We ran r2SCAN+rVV10 on CsKSnI6 (Cm) and found that its cell volume per atom is 42.5 Å^3/atom.